Within DFT-r2SCAN, Mg₁₄FeSn in P-6m2 is found to have an energy of formation of 0.05 eV per atom.

Within DFT-r2SCAN, Mg12AuIn3 in P4/mmm is found to have an energy of formation of -0.16 eV per atom.

Ca₃In₂Bi₄ in Pnnm was studied in r2SCAN+rVV10, where its energy of formation equals -0.68 eV per atom.

Within DFT-r2SCAN, FeNi2ZnC in P4/mmm is found to have an energy of formation of 0.00 eV per atom.

Within DFT-r2SCAN, Ag₁₄AlSn in Amm2 is found to have an energy of formation of 0.01 eV per atom.

Within r2SCAN+U+rVV10, Ag₂CuCl₆ in P2₁/c is found to have an energy of formation of -0.58 eV per atom.

Within r2SCAN+U+rVV10, FrTlMnCl₄ in P2₁/m is found to have an energy of formation of -1.68 eV per atom.

Within DFT-r2SCAN, KNp₃O₉ in Pm is found to have an energy of formation of -2.98 eV per atom.

Lu4O4Se3 in Amm2 was studied in DFT-r2SCAN, where its energy of formation equals -3.02 eV per atom.

Within DFT-r2SCAN, Y₅Fe₂Bi in I4/mcm is found to have an energy of formation of -0.24 eV per atom.

Within DFT-r2SCAN, HfIrGe in P-62m is found to have an energy of formation of -0.88 eV per atom.

NbCoRhPd in Pmmm was studied in DFT-r2SCAN, where its energy of formation equals -0.30 eV per atom.

Within r2SCAN+rVV10, C5H3N3 in P212121 is found to have an energy of formation of 0.18 eV per atom.

Within r2SCAN+rVV10, MgTlBi in Pnma is found to have an energy of formation of -0.20 eV per atom.

MgNiRhSn in F-43m was studied in DFT-r2SCAN, where its energy of formation equals -0.41 eV per atom.

Within DFT-r2SCAN, Na₃Sr₂TcO₆ in C2/m is found to have an energy of formation of -2.15 eV per atom.